ZnO / PBE+D3 / frequency of the lowest Γ-point optical mode (negative values denote imaginary frequencies) 116.1 cm⁻¹
ordered Hf$_{0.25}$Zr$_{0.75}$O$_2$ (P$\bar{4}$m2) / GGA-PBEsol / frequency of the lowest Γ-point optical mode (negative values denote imaginary frequencies) 45.08 cm⁻¹ / ε$_∞$ (isotropic average) 5.479
AlOCl (Pmmn), +1% uniaxial strain along [100] / PBE+D3(BJ) / frequency of the lowest Γ-point optical mode (negative values denote imaginary frequencies) 121.0 cm⁻¹
InGaN2 (Pmc21), -1.5% uniaxial strain along [010] / PET-MAD-S 1.6 (machine-learned potential) / frequency of the lowest Γ-point optical mode (negative values denote imaginary frequencies) 94.04 cm⁻¹